First-principles data

We ran r²SCAN on V2Mn (No. 139) (remark: The state that began with all its spins parallel has lost its moments, and lies 1.8 meV per spin above this order in r2SCAN, which is far less than parallel spins do in the model. So its spins don't follow the model, and none of these values can be relied on) and found that its AFM ordering temperature (TN) is 498 K.